Q: What does r²SCAN+rVV10 give for a C atom (in C8H23HfN4; bonded to 2 H, N and C; one of 2 alike) of the adsorbed product of the step O-Hf(NEtMe)3* + Me2NNH2 → O-Hf(NEtMe)2(NHNMe2)* + HNEtMe (earlier: Hf(NEtMe)4 binds at O-H and loses NEtMe as HNEtMe) on SiO2(101) (α-cristobalite, single SiOH: 4.9 nm⁻²) (coverage 0.61 × 10¹⁴ cm⁻²) (remark: the product may have lower forms)?
A: The length of the shortest carbon–hydrogen bond is 1.09 Å, the largest bond length d(C–H) is 1.10 Å, the C-N bond distance is 1.46 Å, the C-C bond distance is 1.53 Å and the height along the surface normal, measured from the adsorbate-free slab's topmost heavy atom is 2.0 Å.

Task: estimate the r²SCAN+rVV10 result for a C atom (in CH3; bonded to 3 H, and to 3 Ru of the surface; one of 2 alike) of reacted GaMe3 (split into CH3Ga (on Ru) and 2 × CH3 (on Ru)) on bare Ru(0001) slab (coverage 0.99 × 10¹⁴ cm⁻²) (remark: other products may be lower).
Answer: length of the shortest carbon–hydrogen bond 1.11 Å, largest bond length d(C–H) 1.12 Å, adsorbate–substrate bond distance d(C–Ru) 2.29 Å and height along the surface normal, measured from the adsorbate-free slab's topmost heavy atom 1.7 Å

Task: estimate the r²SCAN+rVV10 result for a C atom (bonded to 3 H and Hf, and to 2 Mo of the surface) of intact adsorbed HfCp2Me2 on bare Mo(110) slab (coverage 0.89 × 10¹⁴ cm⁻²) (remark: partly dissociated, with a bond stretched by over 18%; at best metastable, as a reacted form is lower).
Answer: length of the shortest carbon–hydrogen bond 1.10 Å, largest bond length d(C–H) 1.14 Å, C-Hf bond distance 2.56 Å, shortest adsorbate–surface C–Mo distance 2.31 Å, distance from C to the farthest surface Mo atom bonded to it 2.50 Å and height along the surface normal, measured from the adsorbate-free slab's topmost heavy atom 2.0 Å